r2SCAN+rVV10 predicts that the reaction Si-C + CH3OH → Si-OCH3 + H-C of one molecule with one Si-C bond in amorphous SiBCN (hydrogen content 8 at.%, cell composition Si<sub>28</sub>B<sub>24</sub>N<sub>54</sub>C<sub>8</sub>H<sub>10</sub>) (at one 1.9 Å bond picked as typical, with the attacked Si bonded to 2 N and 2 C, and the leaving C to 2 B and 2 Si at angles of 95°, 115° and 130° to the bond, at the transition state) (remark: the glass is a bond-switching model; other bonds change too; the attacked bond doesn't fully break) has an imaginary wavenumber ν̃‡ with the spectator glass atoms fixed of 1349 cm-1, a Si(attacked)–C(leaving) distance of 1.97 angstrom, an internuclear distance r between the attacked silicon and the oxygen of the attacking molecule of 2.56 angstrom, a distance between the attacking molecule's oxygen and the transferring hydrogen of 1.36 angstrom and a distance between the leaving C and the transferred H of 1.46 angstrom. r2SCAN meta-GGA gives osmium impurity atoms dissolved in wolfram (No. 229) (remark: this method missed its lab check on differences between solutes) an equilibrium activation energy for diffusion by the vacancy mechanism, relative to its most stable site of 4.85 eV. HISS gives interstitial hydrogen in low-density amorphous InGaZnO<sub>4</sub> (5.24 g/cm³) (168-atom sample no. 8, Fermi level at the conduction band minimum, against ½H2) (remark: a learned potential made the glass; the activation energy is too high, to judge by measurements) an E<sub>f</sub> + E<sub>m</sub> (lowest formation energy, long-range migration barrier), q = +1 of 0.88 eV. r2SCAN on HSE06 geometries predicts that the complex formed by Mg at the Ga position and an interstitial F atom in gallium mononitride (charge -1, spin 1/2, about Cs symmetry, nucleus: Ga with 4 N at 1.95 to 1.96 Å, 1.95 Å from the atom with the most spin, mean of 2 alike) (remark: the isotropic part lacks core polarization; in a test radical the isotropic part was over 25% off the all-electron value) has a gallium-69 contact hyperfine constant of -75.3 MHz and a ⁶⁹Ga anisotropic hyperfine parameter b (A∥ = a + 2b) of -2.30 MHz. HSE06 on r2SCAN geometries predicts that an O atom (neighbours Zn at 1.89 Å (which has 4 O), Ga at 1.90 Å (5 O), Zn at 1.94 Å (4 O); 3.5 Å from the defect) at an O vacancy (charge 0; the missing O was bonded to 1 Ga and 3 Zn; nearest metals Zn at 1.6 Å, Ga at 1.6 Å, Zn at 2.4 Å, Zn at 2.4 Å and Ga at 3.2 Å) in amorphous Ga-Zn oxide (Ga:Zn = 1:5) (remark: such values missed their lab check; a learned potential made the glass) has an electric quadrupole coupling constant C_Q of the O-17 nucleus of 3.85 MHz and an EFG asymmetry parameter η of 0.35. LAK on r2SCAN geometries predicts that an O atom (bonded to 3 Ga; 3.36 Å from the defect) at interstitial H (charge +1; as a hydroxyl; nearest metals Ga at 2.3 Å, Ga at 2.5 Å, Ga at 2.5 Å, Ga at 2.9 Å and Zn at 3.0 Å) in amorphous oxide with a metal composition of In:Ga:Zn = 2:3:1 (remark: such values missed their lab check; a learned potential made the glass; includes a lasting rearrangement of the glass) has an electric quadrupole coupling constant C_Q of the O-17 nucleus of 4.01 MHz. transition-state theory on r2SCAN+rVV10 gives the reaction Nb-O + NH3 → Nb-NH2 + H-O of one molecule with one Nb-O bond in amorphous Nb2O5 (at one 1.86 Å bond picked for a low product, with the attacked Nb bonded to 5 O, and the leaving O to 2 Nb at an angle of 110° to the bond) (remark: not checked against measurements; a learned potential made the glass; other bonds change too; may be several orders of magnitude too high; the search is unsure in glasses with a metal; the attacked bond doesn't fully break; no tunnelling or back reaction) a lg k at 25 °C (rate constant k in s⁻¹, reactant molecule already beside the bond) of -4.1. HSE06 on r2SCAN geometries predicts that P-4m2 InAlP<sub>2</sub> doped with 6.8×10^20 cm^-3 Se on P sites (3.12% substitution) (ordered alloy, periodic array of neutral dopants, at the undoped r2SCAN lattice, no spin-orbit coupling) (remark: this method missed its lab check; the sampled k-points may miss some valleys) has an E<sub>F</sub> relative to the VB edge of 2.536 eV, an optical effective mass of the conduction electrons of 0.413 m0 and a Drude plasma frequency of 1.51 eV. RPBE ΔSCF on r2SCAN+rVV10 geometries gives a Cl atom (bonded to Al of the surface) of reacted SiHCl3 (split into Cl2HSi (on Al) and Cl (on Al)) on bare Al(111) (coverage 0.91 per nm²) (remark: its lab check passed, but had no case like this; other products may be lower) a BE(Cl 2p3/2) relative to the Fermi edge with single-line experimental calibration of 198.18 eV. r2SCAN meta-GGA predicts that Zn-Ge codoped zincblende AlN with 12.5% and 12.5% of the cations replaced, respectively (stress-free, one quasi-random Al36Zn6Ge6N48 cell) (remark: not checked against measurements) has an energy relative to the wurtzite-type (B4) structure of -6.9 meV per formula unit. r2SCAN ΔSCF on r2SCAN+rVV10 geometries predicts that a surface Co atom (bonded to 9 Co, and to C and O of the adsorbate; 0.1 Å above the adsorbate-free surface's top heavy atom) beside intact adsorbed butanal on bare Co(0001) (coverage 1.19 per nm²) (remark: its lab check passed, but had no case like this; about the mean of a spin-split line) has a Co 2p3/2 chemical shift referenced to the substrate's own Co 2p3/2 line of 0.01 eV, a Co 2p3/2 initial-state shift vs. the substrate line of -0.15 eV and a Co 2p3/2 final-state shift vs. the substrate line of 0.16 eV. PBEsol on HSE06 geometries gives Ag at the Hf position in hafnium zirconate (No. 7) (polar orthorhombic phase, Hf and Zr in alternate (001) planes, charge -2, spin 1/2, about C1 symmetry, nucleus: Ag with 5 O at 2.10 to 2.43 Å, part of the defect and with the most spin) a N↑ − N↓ in the atom's Voronoi cell of 0.442 electrons. HSE06 on r2SCAN geometries gives Ti_Ga at the As-core Lomer edge dislocation in gallium monoarsenide (No. 216) (Burgers vector 1/2⟨110⟩, line along ⟨110⟩, glide plane (001), core structure: 5/7 ring, one defect per 16.0 Å of line) (remark: not checked against measurements; includes the potential of a charged line, which depends on the cell; the crystal between the cell's cores is strongly sheared) a charge transition level ε(0/-1) at the dislocation core, relative to the bulk VBM of 0.34 eV. PBEsol ΔSCF on HSE06 geometries gives a Hf atom (bonded to 5 O at 1.98 to 2.11 Å; 3.2 Å from the defect's centre; 1.0 Å into the amorphous HfO2 from the interface) at an O vacancy with added 2 H (charge +2; 1.4 Å into the amorphous InGaZn4O7 from the interface) in a stack of a-HfO<sub>2</sub>/a-InGaZn<sub>4</sub>O<sub>7</sub> stack (remark: atoms' shifts narrowly missed their lab check; one small model of the interface; includes a wider rearrangement of the stack; atoms move off their sites; the frozen core made Hf's shifts 21% too large in test molecules) a ΔBE(Hf 4f) vs. the interior mean of defect-free amorphous HfO<sub>2</sub> of 0.05 eV, an initial-state component of the Hf 4f binding-energy shift, referenced to the average peak position inside the pristine a-HfO<sub>2</sub> of 0.01 eV and a Hf 4f CLS, screening part (ref. mean line inside defect-free a-HfO<sub>2</sub>) of 0.04 eV. r2SCAN-D4//rev-vdW-DF2 predicts that the sublimation of solid CdBr<sub>2</sub> to gaseous CdBr<sub>2</sub> (layered structure, space group P63mc, 2 formula units per primitive cell) (remark: the same calculation in rev-vdW-DF2 missed its lab check on differences between like compounds) has an energy of sublimation in the static-lattice approximation of 168.6 kJ mol⁻¹, a sublimation enthalpy ΔH<sub>sub</sub> at 298 K of 165.1 kJ mol⁻¹ and a ΔE<sub>disp</sub> (D4 part of the static sublimation energy) of 27.8 kJ mol⁻¹. r2SCAN+rVV10 gives the removal of one surface atom as CBr(g) on diamond(100)-(2×1), with one H on each dimer atom, after replacing 7.9 H per nm² by Br (1.01 nm² cell) (remark: not checked against measurements; an upper bound) a minimum removal energy over the sites sampled, any ligands coming from the surface of 9.05 eV. transition-state theory on RPBE//r2SCAN+rVV10 predicts that the etch step *ReO2 + *O → ReO3(g) (the Re is an adatom, and takes O from the terrace) on Re(0001) bearing 3.8 terrace O per nm² (1.05 nm² cell) (remark: not checked against measurements; a higher saddle may lie on the way; the products lie above the transition state) has a log10 of the first-order rate constant k (s⁻¹) for crossing the barrier at 25 °C of -4.0, a log10 of the first-order rate constant k (s⁻¹) for crossing the barrier at 250 °C of 3.4 and a log10 of the first-order rate constant k (s⁻¹) for crossing the barrier at 600 °C of 7.3. r2SCAN+rVV10 predicts that Ge at the Cd position in Mg<sub>3</sub>CdTe<sub>4</sub> (No. 215) (an ordered alloy) has a shortest Ge–Te separation, defect charge +2 of 2.63 angstrom and a displacement of Ge from the lattice site in charge state +2 of 0.01 angstrom. harmonic transition-state theory on rev-vdW-DF2 gives SiBrCH₃* → SiCH₃* + Br* on Si-terminated ZrSi₂(021) (c < a < b) (remark: this method missed its lab check on barriers) a lg(k<sub>fwd</sub>/s⁻¹) at 200 °C of 10.6, a lg(k<sub>fwd</sub>/s⁻¹) at 300 °C of 11.0, a lg(k<sub>fwd</sub>/s⁻¹) at 400 °C of 11.2 and a log10 k<sub>b</sub> (s⁻¹ per site, unit coverages) at 300 °C of 3.6. rev-vdW-DF2 predicts that the reaction CoCp(CO)2* → Co(cyclo[CCHCHCHCH])(CO)2* + H* on Si-terminated CoSi2(111) precovered with 5.4 CH3 per nm² (1.49 nm² cell) (remark: this method missed its lab check on clean surfaces' barriers; the surface itself rearranges) has an energy barrier for the surface reaction from the adsorbed initial state of 0.94 eV and a transition-state level on the energy profile, with the gas-phase reactant as zero of -0.26 eV. r2SCAN ΔSCF on r2SCAN+rVV10 geometries gives an N atom (bonded to 2 O and La of the surface) of reacted NF3 (split into NO (with O from the slab, on La and O) and 3 × F (on La)) on adsorbate-free hexagonal La<sub>2</sub>O<sub>3</sub>(0001) (coverage 0.83 per nm²) (remark: its lab check passed, but had no case like this; other products may be lower; a little less sure, as it converged slowly) a N 1s BE (vs. E<sub>vac</sub> of the adsorbate-free surface, one-point calibration to experiment) of 407.18 eV. rev-vdW-DF2 predicts that CH3CH2O adsorbed on Mo(110) precovered with 2.3 (Cp) per nm² (1.75 nm² cell) (remark: this method missed its lab check on clean surfaces; the clean surface's cell may differ in width) has a change in adsorption energy relative to the clean surface (positive = weaker binding) of 0.16 eV. RPBE//rev-vdW-DF2 gives the reaction TiI4(g) + 3/2 (CH3)3CNH2(g) → TiN(s) + CH3C(CH2)CH3(g) + 1/2 CH3C(CH3)NH(g) + 1/2 CH3I(g) + 7/2 HI(g) (remark: this method missed its lab check, putting depositions too far uphill) a reaction energy without zero-point or thermal corrections of 2.93 eV, a Gibbs reaction energy at 200 °C, all gases at 1 bar each of 0.35 eV, a Gibbs reaction energy at 300 °C, all gases at 1 bar each of -0.06 eV and a Gibbs reaction energy at 400 °C, all gases at 1 bar each of -0.48 eV. r2SCAN meta-GGA gives a Ga atom (bonded to 5 O; 3.43 Å from the defect) at interstitial H (charge +1; as a hydroxyl; nearest metals Zn at 2.4 Å, Zn at 2.4 Å, Zn at 2.5 Å, In at 2.8 Å and Ga at 2.8 Å) in amorphous oxide with a metal composition of In:Ga:Zn = 1:3:6 (remark: such values missed their lab check; a learned potential made the glass; includes a lasting rearrangement of the glass) a NQCC C_Q for Ga-71 of 8.4 MHz and an EFG asymmetry parameter η of 0.88. HSE06 on r2SCAN geometries gives CdTe (space group F-43m) doped with 9.0×10²⁰ cm⁻³ P occupying 6.25% of the Te sublattice (periodic array of neutral dopants, at the undoped r2SCAN+rVV10 lattice, no spin-orbit coupling) (remark: not checked against measurements) a Fermi level position below the valence band maximum of the undoped host at the same hole concentration with a jellium background of 0.209 eV. PBEsol on rescaled r2SCAN geometries predicts that a suspended 0.79 nm diameter [110]-oriented nanowire of Al<sub>3</sub>Hf (No. 139) (D022 structure, 16 atoms per repeat, as Al12Hf4) (remark: this method missed its lab check on elements' work functions; run without spin, though it may be magnetic) has an electron work function of 3.91 eV. optB86b-vdW on r2SCAN geometries predicts that Ag diffusion via vacancies in molybdenum monocarbide (No. 187) (on C's site, paired with a vacancy of C) (remark: not checked against measurements; an upper bound; activation energies built on it missed their lab check) has an E<sub>m</sub> in the (001) plane of 2.77 eV, an upper bound on the barrier to 3D long-range migration, E<sub>m</sub> of 4.42 eV and a highest transition-state energy among the impurity hops, referenced to the ground-state impurity–vacancy complex of 1.58 eV. r2SCAN+rVV10 predicts that a (001)-stacked superlattice of perovskite-structured SrTiO<sub>3</sub> and CaTiO<sub>3</sub> (3 and 1 cation planes in turn, stress-free, space group Pmc21, pseudocubic axes a ≤ b) (remark: not checked against measurements; the cell is polar, so this may be a frozen ferroelectric's response; omits the quantum motion that keeps real SrTiO3 non-polar) has a formal-charge ionic polarization of 9.4 μC/cm². r2SCAN+rVV10 gives a short-circuited Pt(111)/Hf<sub>0.5</sub>Zr<sub>0.5</sub>O<sub>2</sub>(111)/Pt(111) capacitor with the film in the ferroelectric Pca2_1 phase (6 cation planes thick, ordered alloy, fcc Pt strained to fit the film, abrupt single-domain model, polarization counted from cubic fluorite, with 1/2 O added and 1/2 H added for each outermost cation at its top interface, polarized toward the top interface, at the interface that the polarization points toward) (remark: not checked against measurements; an electrode reconstructed; the film reconstructed here) an areal density of O-H bonds of 4.4 per nm², a shortest length of O-H bonds of 0.98 Å and a mean length of O-H bonds of 0.99 Å. rev-vdW-DF2//r2SCAN+rVV10 predicts that a neutral Pb atom on Si's site in clean Si(001)-2×1 with its outermost two layers replaced by Ge (2.36 nm² cell) (remark: r2SCAN+rVV10 missed its lab check; includes a rearrangement of the surface) has an energy of the atom in the third layer under a dimer row relative to the ninth layer of -0.56 eV. r2SCAN molecular dynamics predicts that the recoil ejection of Mg from the surface of bare MgO(100) modified by 2:1 Cl-for-O replacement (5.7/nm²) (kick along the outward normal to the Mg atom, which has 6 Mg-Cl bonds to the surface and lies 1.42 Å below the highest atom, 1.41 nm² cell at 0 K) (remark: not checked against measurements) has an outward E<sub>kin</sub> of Mg after escape (estimate for 11.52 eV recoil) of 0.18 eV and an outward E<sub>kin</sub> of Mg after escape (estimate for 13.68 eV recoil) of 2.92 eV. HSE06 on r2SCAN geometries predicts that a Zn atom (bonded to 4 O; 3.88 Å from the defect) at interstitial H (charge -1; as H on metal; nearest metals Zn at 1.7 Å, In at 2.0 Å, Zn at 2.8 Å, In at 3.3 Å and Zn at 3.4 Å) in amorphous oxide with a metal composition of In:Ga:Zn = 1:1:4 (remark: such values missed their lab check; a learned potential made the glass; usually not the lowest form at this charge) has a nuclear quadrupole coupling constant C_Q of ⁶⁷Zn of -29.7 MHz.